Calculated properties

* 4H-SiC in P63mc, Nb on Si's site, 4H polytype, charge -1, spin 1, on the quasi-cubic site of Si, about C3v symmetry, nucleus: Si with 4 C at 1.83 to 1.90 Å, 3.13 Å from the atom with the most spin, mean of 6 alike: HSE (remark: the isotropic part lacks core polarization) isotropic ²⁹Si hyperfine coupling a -21.7 MHz, axial ²⁹Si hyperfine coupling b (A∥ = a + 2b) -1.11 MHz
* gaseous GaI2, name: gallium diiodide: binary-encounter-Bethe (BEB) theory on Hartree-Fock orbitals with an ωB97M-V threshold (remark: this method missed its lab check) peak total electron-impact ionization cross section 13.5 Å²
* clean Si(001)-(2×1), neutral S atom on Si's site, in-plane supercell area 2.36 nm²: rev-vdW-DF2//r2SCAN+rVV10 (remark: r2SCAN+rVV10 missed its lab check; the reference's carrier lies at the surface, so it depends on that one's depth) segregation energy from the ninth atomic layer to the top atomic layer (negative if favourable) -2.89 eV, segregation energy from the ninth atomic layer to the second atomic layer (negative if favourable) -1.04 eV
* gas-phase reaction of PtH(CH3)(cod) and BH3 yielding PtH2(cod) and BH2CH3, cod: 1,5-cyclooctadiene: ωB97X-D3(BJ) reaction entropy at 298 K and 1 bar 19.0 J/(mol K), zero-point contribution to the reaction enthalpy 2.1 kJ/mol
* baddeleyite-type HfO2, Lu on the Hf site paired with F on the O site, charge +1, spin 1/2, on the O site with 3 Hf at a mean 2.08 Å, about C1 symmetry, nucleus: Hf with 7 O at 2.06 to 2.18 Å, 2.13 Å from the atom with the most spin: PBEsol on HSE06 geometries (remark: the isotropic part lacks core polarization) isotropic ¹⁷⁷Hf hyperfine coupling a -14.1 MHz, axial ¹⁷⁷Hf hyperfine coupling b (A∥ = a + 2b) 0.44 MHz
* Si(001)-2×1 surface terminated by a top layer of Ge, otherwise free of adsorbates, reaction SnH2* → SnH* + H* (decomposition of an adsorbed fragment; the group's H moves to a surface Ge atom that is two bonds from its site) bridging the two atoms of one dimer (Ge and Ge), A_cell = 2.36 nm²: r2SCAN+rVV10 (remark: so low a frequency is only rough) lower bound on the transition state's imaginary frequency 96 cm-1
* an O vacancy with added F near the interface of amorphous HfO2 on amorphous SiO2 (model 2), 0.3 Å into the amorphous HfO2 from interface 1: HSE (remark: one site in one model; a lower structure may be missing; not checked against measurements) passivation reaction energy (negative if exothermic) exchanging atoms with F2 molecules (Fermi level at mid-gap of amorphous HfO2) -4.37 eV, passivation reaction energy (negative if exothermic) from HF, releasing 1/2 H2 (Fermi level at mid-gap of amorphous HfO2) -1.47 eV
* fluorinated β-Ga2O3(010), with 11.6 F per nm², ligand transfer F* + SiF3Cl → Cl* + SiF4, which hands Cl to a top Ga atom (originally bonded to 3 F and 2 O), 1.37 nm² cell: r2SCAN+rVV10 (remark: the surface is metastable, as it has a lower form) zero-point correction to the activation barrier (from the adsorbed state) -0.01 eV, zero-point correction to the transition-state energy (relative to the separated reactants) 0.03 eV, zero-point correction to the adsorption energy before reaction 0.04 eV
* Cu2Al3 in P-3m1, free-standing 1 nm thick (0001) film, 10 atomic layers, both faces Al-terminated and cut 0.95 Å above the next Cu layer, 300 K, current along [11-20]: RPBE on rescaled r2SCAN geometries (remark: not checked against measurements) ballistic conductance per width 10.6 G₀/nm, ballistic conductance per cross-sectional area 0.811 ×10¹⁵ S/m², ratio to the bulk's ballistic conductance per area 1.33, ratio to the bulk's conductivity (at the same constant relaxation time) 1.15
* amorphous form of InGaZnO4, O atom (bonded to 2 In and 1 Ga; to 3 In and 1 Ga without the defect; 1.75 Å from the defect) at an O vacancy (charge +2; the missing O was bonded to 3 In; nearest metals In at 2.1 Å, In at 2.2 Å, In at 2.4 Å, Ga at 3.2 Å and In at 3.3 Å): r²SCAN (remark: not checked against measurements; a learned potential made the glass; without the cell's charged background, about 0.2 eV higher per unit of positive charge; with the core hole its sign may differ) initial-state O 1s binding-energy shift (relative to its element's mean in the defect-free film) 0.20 eV, initial-state O 1s binding-energy shift (relative to the same atom without the defect) 0.13 eV
* hexagonal GaN, Cd on the Ga site paired with Cd on the Ga site, charge +1, spin 3/2, about C1 symmetry, nucleus: Ga with 4 N at 1.94 Å, 3.86 Å from the atom with the most spin: r2SCAN on HSE06 geometries (remark: the isotropic part lacks core polarization; in a test radical the isotropic part was over 25% off the all-electron value) isotropic ⁶⁹Ga hyperfine coupling a -21.7 MHz, axial ⁶⁹Ga hyperfine coupling b (A∥ = a + 2b) 0.38 MHz
* CdTe (F-43m) with P replacing 1.56% of the Te atoms (2.3×10²⁰ cm⁻³), neutral dopants in a periodic supercell, undoped r2SCAN+rVV10 lattice parameters: r²SCAN (remark: not checked against measurements) change from spin-orbit coupling in the Fermi level's depth in the band (undoped host with as many holes in rigid bands) 0.075 eV
* amorphous gallium zinc oxide with an atomic Ga:Zn ratio of 2:1, O atom (bonded to 3 Ga; 3.26 Å from the defect) at an O vacancy (charge +2; the missing O was bonded to 2 Ga and 1 Zn; nearest metals Ga at 1.9 Å, Ga at 2.1 Å, Zn at 2.5 Å, Ga at 3.4 Å and Ga at 3.5 Å): r²SCAN (remark: not checked against measurements; a learned potential made the glass; without the cell's charged background, about 0.2 eV higher per unit of positive charge; with the core hole its sign may differ) initial-state O 1s binding-energy shift (relative to its element's mean in the defect-free film) 0.71 eV, initial-state O 1s binding-energy shift (relative to the same atom without the defect) -0.03 eV
* bixbyite Sc2O3, F on the O site paired with Al on the Sc site, q = +1, Sc site (6 × O, 2.12 Å): r²SCAN (remark: such values missed their lab check) initial-state O 1s binding-energy shift from the perfect crystal (one atom 4.1 Å from the defect's centre) 0.36 eV, initial-state O 1s binding-energy shift from the perfect crystal (one atom 4.6 Å from the defect's centre) 0.30 eV, initial-state O 1s binding-energy shift from the perfect crystal (one atom 4.9 Å from the defect's centre) 0.31 eV
* amorphous La2Si2O7 network, reaction La-O + H2S → La-SH + H-O of one molecule with one La-O bond, one bond selected for low TS and product energies, r = 2.64 Å, CN(attacked La) = 9 O, CN(leaving O) = 3 La, angles to the bond at the leaving atom 95° and 138°: r2SCAN on r2SCAN+rVV10 geometries (remark: not checked against measurements; a learned potential made the glass; other bonds change too; the search is unsure in glasses with a metal) energy of the molecule beside the bond before it reacts (relative to the free gas and the empty glass) -0.24 eV
* Ru(0001), with a quarter layer of O in hcp hollows (2×2), band of the C-H stretch of CH bonded to two C and two Ru (one mode per cell) at the reacting site after the step RuCp2 → C10H9Ru* + H* (RuCp2 dissociates at a C-H bond of a ring), 1.0 nm² per periodic cell: r2SCAN+rVV10 (remark: the product may have lower forms) mean length of the stretching bonds 1.092 Å, Cartesian force constant between the bond's two atoms (along the bond) 30.3 eV/Å²
* the reactant complex of the gas-phase protolysis Ti(CH3O)3Cl + CH3OH → Ti(CH3O)4 + HCl, singlet: PBE0-D3(BJ)//ωB97X-D3(BJ) (remark: not checked against measurements) enthalpy at 298 K relative to the separated reactants -37.3 kJ/mol
* amorphous indium gallium oxide with an atomic In:Ga ratio of 1:2, Ga atom (bonded to 5 O; 3.50 Å from the defect) at interstitial H (charge -1; as H on metal; nearest metals Ga at 1.8 Å, In at 2.1 Å, In at 2.4 Å, In at 3.3 Å and Ga at 3.5 Å): HSE06 on r2SCAN geometries (remark: such values missed their lab check; a learned potential made the glass; usually not the lowest form at this charge; includes a lasting rearrangement of the glass) quadrupole coupling C_Q of ⁷¹Ga 15.3 MHz
* ordered Mg0.75Cd0.25Te in P-43m, no. 215, Na on the Cd site, alloy with ordered site occupancies, growth conditions best suited to forming the defect, μ_Na − μ_Na(elemental) = -1.67 eV, μ_Cd − μ_Cd(elemental) = -0.94 eV: r2SCAN+rVV10 with HSE06 band edges (remark: not checked against measurements) formation energy with Fermi level at valence band top (charge +1) 1.65 eV, formation energy with Fermi level at valence band top (charge -1) 1.92 eV, formation energy with Fermi level in mid gap 0.55 eV
* Ge(100)-(2×1), with one H on each dimer atom, ordered monolayer of the alkene C8H7F9 (Ge-H* + R-CH=CH2 → Ge-CH2CH2R*, R = 1H,1H,2H,2H-perfluorohexyl), 3.13 molecules per nm², 2 per cell: optB88-vdW on rev-vdW-DF2 geometries (remark: not checked against measurements) reaction energy per molecule (from the uncoated surface and the gas, negative if favourable) -2.06 eV
* wurtzite ZnO, Rh on the Zn site, charge 0, spin 3/2, about C3v symmetry, nucleus: Zn with 4 O at 1.96 to 1.98 Å, 3.24 Å from the atom with the most spin, mean of 3 alike: DD-PBE0 on HSE06 geometries (remark: the isotropic part lacks core polarization) isotropic ⁶⁷Zn hyperfine coupling a -0.99 MHz, axial ⁶⁷Zn hyperfine coupling b (A∥ = a + 2b) -0.13 MHz
* a parallel bilayer of GaSe-type AlS midway between AbbA BccB and AbbA CaaC stacking, sites lettered from the bottom, anions in capitals: rev-vdW-DF2 (remark: not checked against measurements) energy relative to AbbA BccB stacking 12.40 meV per unit cell, interlayer spacing between the facing atomic planes 3.272 Å
* bare (111)-oriented aluminum surface, ordered monolayer of the phosphonic acid C11H23O3P (R-PO(OH)2 → RPO3H* + ½ H2, R = undec-10-enyl), molecular coverage 4.15 nm⁻², 2 per periodic cell: rev-vdW-DF2 (remark: not checked against measurements; a thicker slab binds a little more weakly) reaction energy per molecule (from the uncoated surface and the gas, negative if favourable) -3.30 eV, reaction energy per area (from the uncoated surface and the gas, negative if favourable) -13.7 eV/nm²
* polar orthorhombic (Pca21) Hf0.5Zr0.5O2 with Tb on 18.8% of the cation sites and compensating vacancies on 4.69% of the O sites, 0 GPa, Hf13Zr13Tb6O61 quasirandom supercell, single configuration: GGA-PBEsol (remark: the polar phase is strongly distorted; a more distorted form of the stress-free polar phase is lower) mean static permittivity (at fixed strain) 27.2, static permittivity along the long axis a (at fixed strain) 22.9, static permittivity along b (at fixed strain) 26.1, static permittivity along the polar axis c (at fixed strain) 32.4
* HfO2-on-silicon system with (001) substrate orientation, Si atom (bonded to 1 O at 1.67 Å and 2 Si at 2.36 Å; 0.0 Å from the defect's centre; 0.5 Å into the Si from the interface) at a Si dangling bond (backed by two Si and one O) (charge 0; spin moment 1 μB; 0.5 Å into the Si from the interface) in a stack: HSE (remark: one small model of the interface) intrinsic-atomic-orbital (IAO) charge of Si (ground state) 0.51 e
* the reaction Ir(cod)(Cp)* + O* → Ir(cyclo[CCHCHCHCH])(cod)* + OH* on Ir(100), cod: 1,5-cyclooctadiene: rev-vdW-DF2 C-H distance in the transition state (breaking bond) 1.42 Å, H-O distance in the transition state (forming bond) 1.18 Å, magnitude of the transition state's imaginary frequency (rigid slab) 1078 cm-1, net Bader charge on the adsorbate in the transition state -0.61 e, zero-point correction to the forward barrier -0.15 eV
* α-cristobalite SiO2(101) with a single-silanol density of 4.9 nm⁻², reaction O-Si(SiCl3)Cl2* + iPrOH → O-Si(SiCl3)Cl(OiPr)* + HCl (co-reactant's ligand exchange; following O-H* + Si2Cl6 → O-Si(SiCl3)Cl2* + HCl; the grafted Si is bonded to one O of the surface; SiCl3 = trichlorosilyl), A_cell = 1.63 nm²: r2SCAN+rVV10 Hirshfeld charge of the reacting Cl atom (at the transition state) -0.19 e, highest occupied level of the slab (after the step, with any gaseous product gone, relative to vacuum) -7.38 eV, lowest unoccupied level of the slab (after the step, with any gaseous product gone, relative to vacuum) -1.48 eV, change in the cell's outward dipole (after the step, with any gaseous product gone, from the surface before the step) 0.26 e Å
* AlN in P63mc, Sn on Al's site at the threading screw (c-type) dislocation, Burgers vector [0001], line along [0001], lowest core structure found, one defect per 10.0 Å of line: HSE06 on r2SCAN geometries (remark: not checked against measurements) most stable charge state (at the core, Fermi level at mid-gap) 1 e, most stable charge state (in the bulk, Fermi level at mid-gap) 1 e, transition level above the bulk valence band (+1/-1, at the core) 2.95 eV, transition level above the bulk valence band (-1/-2, at the core) 3.89 eV, transition level above the bulk valence band (+1/-1, in the bulk) 4.50 eV
* alpha-quartz GeO2 in P3_121, no. 152, B on the Ge site, charge -1, C2 symmetry, local vibrational mode: the highest of 4, in a phonon gap: r²SCAN share of the mode's kinetic energy (on the defect's B) 0.48, share of the mode's kinetic energy (on an O 1.47 Å from the defect's B) 0.14, share of the mode's kinetic energy (on an O 1.48 Å from the defect's B) 0.10, share of the mode's kinetic energy (on an O 1.49 Å from the defect's B, the higher in share of 2 such) 0.06, share of the mode's kinetic energy (on an O 1.49 Å from the defect's B, the lower in share of 2 such) 0.06, angle of the motion from the c axis (for the defect's B) 87 degrees
* amorphous In-Ga-Zn oxide (In:Ga:Zn = 1:4:1), In atom (bonded to 6 O; 3.66 Å from the defect) at an O vacancy holding one H (charge -1; as H on metal; the missing O was bonded to 2 Ga and 1 Zn; nearest metals Ga at 1.5 Å, Ga at 1.5 Å, Zn at 2.1 Å, Zn at 3.5 Å and Zn at 3.6 Å): LAK on r2SCAN geometries (remark: such values missed their lab check, which had only other elements; a learned potential made the glass; metals trap two of the electrons, and in HSE06 such forms are almost never as stable as charge +1) quadrupole coupling C_Q of ¹¹⁵In 91 MHz
* Pd at the Mo/TaN coincidence phase boundary, (110) plane of Mo against the Ta-terminated (0001) plane of WC-type TaN, A = 1.05 nm² per solute, coincidence lattice of 15:14 surface meshes, azimuthal rotation 0.4°, TaN strained by 1.4% and -0.7%: RPBE (remark: the same calculation in r2SCAN missed its lab check; an idealized interface, with no sites tried inside the TaN) Rice-Wang change in the work of separation per solute atom (negative if embrittling) (solute on the Mo fracture surface) -0.61 eV
* interstitial fluorine impurity just beneath the (111) face of rhodium, F coverage 5.3 atoms/nm² (3 per cell), most weakly bound atom at its most stable site 2.15–4.3 Å below the surface, the rest staying adsorbed: BEEF-vdW on rescaled rev-vdW-DF2 geometries (remark: the same calculation in rev-vdW-DF2 missed its lab check on pure metals; a host atom moved far off its site; metastable, as a structure with a displaced host atom lies lower) energy relative to F on the surface 4.36 eV